At the PBEsol ΔSCF on r2SCAN+rVV10 geometries level, a Cl atom (bonded to Cl, and to O of the surface) of intact adsorbed Cl2 on bare amorphous InGaZnO4 (coverage 0.86 per nm²) (remark: not checked against measurements; one small patch, and a learned potential made the glass; partly dissociated, with a bond stretched by over 18%; at best metastable, as a reacted form is lower; less sure, as electrons probably drifted into a level that the hole pulls down) shows a core-level Cl 2p3/2 binding-energy shift (relative to Cl bonded to Cl in gaseous Cl2) of -1.80 eV.
According to HSE06 ΔSCF on r2SCAN+rVV10 geometries, a surface Si atom (bonded to 3 O, and to O of the adsorbate; 1.9 Å below the adsorbate-free surface's top heavy atom) beside reacted COF2 (turned into CHF2O2 (with OH from the slab, on Si)) on α-cristobalite SiO2(101) with 4.9 single silanols per nm² (coverage 0.61 per nm²) (remark: its lab check passed, but had no case like this; other products may be lower) has a core-level Si 2p3/2 binding energy (from the vacuum level of the adsorbate-free surface, calibrated to one measured line) of 108.94 eV and a core-level Si 2p3/2 binding-energy shift (relative to the substrate's own line) of 0.25 eV.